{"formula": "K2Hf4Mo3Si3O24", "sg": "C2", "xc": "DFT-HSE06", "calculated lowest direct bandgap [eV]": 4.12}
{"formula": "RbNaMgCl4", "sg": "No. 62", "xc": "DFT-r2SCAN", "calculated lowest direct bandgap [eV]": 5.85}
{"formula": "antiperovskite K3OI", "xc": "DFT-HSE06", "calculated lowest direct bandgap [eV]": 2.30}
{"formula": "calcium metaniobate", "sg": "No. 12", "xc": "DFT-HSE06", "calculated lowest direct bandgap [eV]": 5.26, "calculated band gap with SOC [eV]": 5.26}